| Compound | Space group | Case | Theory | Remark | Result |
|---|---|---|---|---|---|
| RbPbTlBr6 | P312 | - | TASK | - | mean electron mass 1.89 m_e |
| Zr2WTiSi4 | Pm | - | MACE-MPA-0 (machine-learned potential) | - | shear modulus (Hill average) 90.28 GPa; Young's modulus (Hill average) 226.8 GPa; Poisson's ratio (Hill average) 0.256; longitudinal speed of sound in a polycrystal 6.340 km/s; transverse speed of sound in a polycrystal 3.631 km/s; elastic Debye temperature 477.0 K |
| Ta6TeS3 | Amm2 | - | rVV10 | - | density of states within about 0.4 eV of the Fermi level 0.573 states/eV per atom; shear modulus (Hill average) 38.38 GPa; Young's modulus (Hill average) 96.04 GPa; highest zone-centre vibration of the computed cell 290.2 cm⁻¹; Poisson's ratio (Hill average) 0.251 |
| orthorhombic Hf₂N₂Te | Immm | - | r2SCAN meta-GGA | - | density 8.963 g/cm³; mean distance to the nearest neighbour 2.296 Å; lattice constant a 3.685 Å; lattice constant b 4.103 Å; lattice constant c 12.56 Å; mean distance from the Te site to its 4 nearest neighbours 2.958 Å |
| trigonal ordered Mg₀.₂₅Zn₀.₇₅Se₀.₇₅Te₀.₂₅ | P3m1 | - | r2SCAN meta-GGA | - | calculated smallest direct gap 1.108 eV |
| wurtzite InAs | P63mc | -0.8% uniaxial strain along [0001] | r2SCAN meta-GGA | - | mean transverse strain 0.173 % |
| orthorhombic Ta₃B₄ | Immm | - | RPA@r2SCAN | - | energy of formation -0.81 eV/atom |
| monoclinic CuSn | P2₁/m | - | HSE06 hybrid DFT | without LO-TO splitting | top optical phonon 190 cm-1 |
| orthorhombic Sr₂AlAu | Amm2 | - | PET-OMat-S (machine-learned potential) | without LO-TO splitting | top optical phonon 256 cm-1 |
| triclinic MgSb₄O₈ | P1̄ | keeping the MgBi₄O₈ lattice | SCAN0 | - | calculated smallest direct gap 3.636 eV |
| rhombohedral CsRb₂BiF₆ | R3 | - | revTPSS | doubtful: it includes the strain energy of another functional's geometry | energy of formation -2.63 eV/atom |
| SnGe4Se2Te3 | Cm | - | DFT (PBEsol) | - | energy of formation -0.18 eV/atom |
| orthorhombic TaNb₂WP₄ | Pmm2 | - | PET-OMat-S (machine-learned potential) | - | shear modulus (Hill average) 109.3 GPa; Young's modulus (Hill average) 277.0 GPa; Poisson's ratio (Hill average) 0.267; longitudinal speed of sound in a polycrystal 6.204 km/s; transverse speed of sound in a polycrystal 3.500 km/s; elastic Debye temperature 463.1 K |
| Nb3Mo2Ru | P4/mmm | - | TPSS | - | volume 16.5 Å³/atom |
| monoclinic MgCu₂SiSeTe₃ | Cm | - | DFT (PBEsol) | - | energy of formation -0.29 eV/atom |
| orthorhombic ordered Mg₀.₅Zn₀.₅S₀.₇₅Te₀.₂₅ | Amm2 | under 1 GPa | r2SCAN meta-GGA | without LO-TO splitting | top optical phonon 395 cm-1 |